PBEsol on HSE06 geometries run on wurtzite AlN [P63mc], Co on Al's site, charge 0, spin 2, about Cs symmetry, nucleus: Al with 4 N at 1.89 to 1.91 Å, 3.06 Å from the atom with the most spin (remark: not a gapped ground state in this method) finished: ²⁷Al CQ = 2.61 MHz, net spin within the atom's Voronoi cell = 0.012 electrons
HSE06 hybrid DFT run on alpha-aluminum oxide, osmium dopant on an aluminum site (OsAl), charge -2, spin 1/2, about C1 symmetry, nucleus: Al with 6 O at 1.74 to 2.05 Å, 3.53 Å from the atom with the most spin (remark: this charge is never the stable one) finished: ²⁷Al CQ = -10.4 MHz, asymmetry parameter η = 0.33, net spin within the atom's Voronoi cell = 0.001 electrons, l = 0 projected spin population in the atom's PAW sphere = 0.001 electrons, Np↑ − Np↓ in the atom's PAW sphere = 0.001 electrons
HSE06 hybrid DFT run on polar orthorhombic hafnia [Pca21], aluminum–nitrogen complex (AlHf–NO), charge +1, spin 1/2, on the O site with 3 Hf at a mean 2.10 Å, about C1 symmetry, nucleus: Al with 4 O at 1.81 to 2.02 Å and 1 N at 1.93 Å, part of the defect, 1.93 Å from the atom with the most spin (remark: the electron may be partly the host's own) finished: ²⁷Al CQ = -10.3 MHz, asymmetry parameter η = 0.53, net spin within the atom's Voronoi cell = -0.004 electrons, l = 0 projected spin population in the atom's PAW sphere = -0.004 electrons, Np↑ − Np↓ in the atom's PAW sphere = -0.004 electrons, d-projected spin magnetization within the atom's PAW sphere = 0.001 electrons